Computed values

formula & case & theory & remark & result \\
\hline
4H-SiC & Si vacancy adjacent to B at the C position, on the hexagonal site of Si and the quasi-cubic site of C, magnetic moment 1 μB at charge +2 and 0 μB at charge +1, metastable configuration at charge +1 & HISS & it has rearranged away from the named sites; a lower state was found; one charge is never the lowest (negative U); the same atoms are lower as another defect; such values missed their lab check & full width at half maximum of the emission band at 0 K for electron capture at charge +2 0.43 eV; photoluminescence linewidth at 0 K for recombination of a valence-band hole with the defect in charge state +1 0.31 eV \\
diamond cubic Si & C in an interstitial position adjacent to a substitutional Ge dopant, spin-polarized, total moment 1 μB at charge state +1 and 0 μB at charge state 0 & HISS & such values missed their lab check & full width at half maximum of the emission band at 0 K for electron capture at charge +1 0.17 eV; photoluminescence linewidth at 0 K for recombination of a valence-band hole with the defect in charge state 0 0.16 eV \\